Calculated properties

Within HSE06, K2LiInCl6 (potassium lithium indium chloride) (P-3m1) is found to have a computed band gap of 4.88 eV.

Al3AsSb2 (P3m1) ((0001) plane strained biaxially by -0.8%) was studied in HSE06, where its computed band gap equals 1.15 eV.